Task: estimate the r2SCAN on r2SCAN+rVV10 geometries result for an I atom (bonded to 2 Hf of the surface) of reacted SiI4 (split into I3Si (on Hf and O) and I (on Hf)) on HfO2(-111) (monoclinic, clean surface) (adsorbed at a surface density of 0.76 × 10¹⁴ per cm²) (remark: other products may be lower).
Answer: ground-state Bader charge of I -0.64 e, q_Bader(I) with the core hole (hole charge included) 0.07 e and Bader electron gain ΔN of the adsorbate in response to core ionization (overestimates the transferred charge) 0.25